DFT results

Calculations on a substitutional Si impurity at the Ga site (Si$_\text{Ga}$) in rhombohedral Mg$_{2}$PtGaO$_{6}$ (R3, #146) (1 in 4) with rev-vdW-DF2 (remark: doubtful: it includes the strain energy of another functional's geometry) yield a substitution energy of -2.87 eV.
Calculations on a substitutional F impurity at the O site (F$_\text{O}$) (site 2 of 2) in tetragonal LiLa$_{2}$AuO$_{2}$Te$_{2}$ (P$\bar{4}$m2, #115) (1 in 8) with PBEsol yield a substitution energy of 0.66 eV.
Calculations on a substitutional Sb impurity at the Ge site (Sb$_\text{Ge}$) in tetragonal ordered Ge$_{0.125}$Si$_{0.875}$ (P$\bar{4}$m2, #115) (1 in 4) with PBEsol yield a substitution energy of 0.86 eV.
With PET-OMAD-S (machine-learned potential), we obtain for a substitutional Ta impurity at the Hf site (Ta$_\text{Hf}$) (next to 6 Te) in trigonal Hf$_{2}$ZrSeTe$_{5}$ (P3m1, #156) (1 in 8) (remark: doubtful: it includes the strain energy of another functional's geometry) a substitution energy of 1.61 eV.